| Compound | Case | Functional | Bader charge of C (ground state) [e] | Bader charge of C (with the core hole, counting its charge) [e] | Adsorbate's gain of Bader electrons with the core hole (which overstates the charge transfer) |
|---|---|---|---|---|---|
| ZrO2(-111) (monoclinic, clean surface) | C atom (bonded to 2 H, N and C, and to Zr of the surface) of intact adsorbed Zr(NEtMe)4, coverage = 0.75/nm2 | r²SCAN on r²SCAN+rVV10 geometries | 0.36 | -0.77 | 0.17 |